First-principles data

The (11-20) surface of AlV (space group P-6m2) (4.1 Å film) was studied in DFT-PBE, where its work function equals 4.1 eV.
Within r²SCAN+SOC, the (010) surface of PtPdGeSi (space group Pmc21) (12.2 Å film) is found to have a work function of 4.3 eV.